Simulation summary

| formula | theory | remark | thermochemical threshold energy at 0 K [eV] |
|---|---|---|---|
| the gas-phase dissociative electron attachment e⁻ + MgCpCl → MgCp⁻ + Cl | PBE0-D3(BJ)//ωB97X-D3(BJ) | not checked against measurements | 3.87 |
| gas-phase dissociative electron attachment e⁻ + FeCpMe(CO)2 → FeCpMe(CO)⁻ + CO | r2SCAN-D4//ωB97X-D3(BJ) | not checked against measurements; the double hybrid and the other functionals disagree | 0.58 |
| gas-phase ion-pair formation e⁻ + BH(NMe2) → BH⁻ + NMe2⁺ (rearranged) + e⁻ | PBE0-D3(BJ)//ωB97X-D3(BJ) | not checked against measurements | 10.40 |
| gas-phase ion-pair formation e⁻ + Hf(NMe2)(OH)3 → Hf(OH)3⁻ + NMe2⁺ (rearranged) + e⁻ | CCSD(T)//ωB97X-D3(BJ) | not checked against measurements | 9.18 |
| the gas-phase dissociative electron attachment e⁻ + MoCl4Br → MoCl4⁻ + Br | CCSD(T)//ωB97X-D3(BJ) | not checked against measurements; some of this molecule's thresholds have a large triples correction | -1.56 |
| the gas-phase dissociative electron attachment e⁻ + S(NHMe)(NEtMe) → S(NEtMe) + NHMe⁻ | ωB97M-V//ωB97X-D3(BJ) | not checked against measurements | 1.87 |
| gas-phase dissociative electron attachment e⁻ + GaMe2(SiMe3) → GaMe(SiMe3) + CH3⁻ | CCSD(T)//ωB97X-D3(BJ) | not checked against measurements | 3.09 |
| gas-phase dissociative ionization e⁻ + SnEt2Cl2 → SnEtCl2⁺ + C2H5 + 2 e⁻ | CCSD(T)//ωB97X-D3(BJ) | not checked against measurements | 10.45 |